formula & space group & system & theory & remark & result \\
\hline
monoclinic Ru$_{2}$PN$_{3}$ & Pm & - & PBEsol & - & volume per atom 10.1 Å3/atom \\
Zr$_{8}$Sn & - & slab cut parallel to the (110) plane, approximately 14 Å thick, {100} in cubic notation, with titanium replacing the outermost zirconium & PBEsol & - & DOS near E$_{F}$ (about ±0.2 eV) 1.351 states/eV per atom; DOS spin polarization near E$_{F}$ -8.65 %; maximum local spin moment 0.583 μ_B \\
CoPt2Cu & P4/mmm & (110) surface, 3.8 Å film & r2SCAN & - & DOS near E$_{F}$ (about ±0.2 eV) 0.754 states/eV per atom; DOS spin polarization near E$_{F}$ -52.33 %; maximum local spin moment 2.341 μ_B \\
double perovskite Sr2AlTaO6 & Fm-3m & Ru substituting for Ta, 1 in 4 & PBEsol & doubtful & maximum local spin moment 1.584 μ_B \\
Co2NiCu2 & I4mm & (110) surface, 5.2 Å film & vdW-DF-cx & - & calculated band-gap energy 0.00 eV \\
monoclinic Hg$_{4}$Zn$_{2}$Se$_{3}$Te$_{3}$ & Pm & bismuth atom occupying a tellurium lattice site (Bi$_{Te}$) (next to 4 Hg), 1-in-6 replacement & HSE06 & doubtful & M$_{tot}$ per cell 0.250 μ_B; maximum local spin moment 0.075 μ_B \\
L12 Pd3Sn & Pm-3m & Cr substituting for Sn, 1 in 8 & MS1 & - & M$_{tot}$ per cell 3.924 μ_B; maximum local spin moment 3.347 μ_B \\
KMgSbBr5Cl & P1 & - & HSE06 & - & calculated band-gap energy 3.83 eV \\
tetragonal ZrIn$_{2}$Ga & P4/mmm & neutral gallium monovacancy (V$_{Ga}$), supercell size: 32 atoms & r²SCAN+SOC & - & DOS near E$_{F}$ (about ±0.4 eV) 0.418 states/eV per atom \\
orthorhombic GaSF & Pnnm & - & r2SCAN & - & conduction-band effective mass 0.36 m_0 \\
zinc-blende GaN & F-43m & W substituting for Ga, 1 in 16 & r2SCAN & doubtful: the moment doesn't fit the electron count, so bands are partly filled on this k-mesh & M$_{tot}$ per cell 2.312 μ_B; maximum local spin moment 1.056 μ_B \\
YbBr2 & Pbca & (010) surface, 13.5 Å film & HSE06 & doubtful & calculated band-gap energy 3.19 eV \\
monoclinic HfPtS$_{3}$Se & Pm & freestanding sheet, 1L & HSE06+D3 & doubtful & electron affinity χ 4.96 eV \\
MgCoGe & P4/nmm & (100) surface, 17.3 Å film & r2SCAN & - & DOS near E$_{F}$ (about ±0.2 eV) 0.678 states/eV per atom \\
rock-salt lead(II) telluride & - & rhenium atom occupying a lead lattice site (Re$_{Pb}$), 6.25% Re-doped & HSE03 & - & M$_{tot}$ per cell 1 μ_B; maximum local spin moment 0.888 μ_B \\
tetragonal Ta$_{2}$Ru$_{3}$Co$_{3}$ & P$\bar{4}$m2 & platinum atom occupying a cobalt lattice site (Pt$_{Co}$) (next to 4 Co, 4 Ru and 4 Ta), 1-in-12 replacement & LDA & doubtful: it includes the strain energy of another functional's geometry & substitution energy -0.80 eV \\
cubic Zr$_{4}$Co$_{7}$Ge$_{6}$ & Im$\bar{3}$m & neutral cobalt monovacancy (V$_{Co}$) (6-fold site), supercell size: 34 atoms & PBEsol & - & DOS near E$_{F}$ (about ±0.4 eV) 0.575 states/eV per atom \\
tetragonal TiTa$_{4}$Mo$_{5}$ (110) surface & P4/mmm & slab thickness = 9.0 Å & PET-OMAD-S (machine-learned potential) & - & E$_{surf}$ 2.75 J/m^2 \\
Ba4PoI4 & C2/m & - & PBEsol & - & DOS near E$_{F}$ (about ±0.4 eV) 0.455 states/eV per atom \\
orthorhombic AgBi$_{3}$O$_{4}$Br$_{2}$ (110) surface & Amm2 & slab thickness = 3.9 Å & r2SCAN & - & calculated band-gap energy 2.61 eV \\
orthorhombic BaSrHfS$_{4}$ & Cmmm & - & PBEsol & - & volume per atom 25.9 Å3/atom \\
Sn3Ge2SiC2 & Pm & - & r2SCAN & - & D$_{calc}$ 5.362 g cm⁻³; average nearest-neighbour interatomic distance 2.114 Å; a 6.377 Å; b 3.854 Å; unit-cell edge length c 6.974 Å; angle between the a and c axes of the conventional cell 90.03 ° \\
orthorhombic MgCd$_{2}$SSe$_{2}$ (010) surface & Imm2 & slab thickness = 12.6 Å & HSE06 & - & electron affinity χ 4.02 eV \\
orthorhombic FeCo$_{2}$Al$_{8}$ & Immm & - & MACE-MPA-0 (machine-learned potential) & not the ground state & formation energy from the elements -0.34 eV per atom \\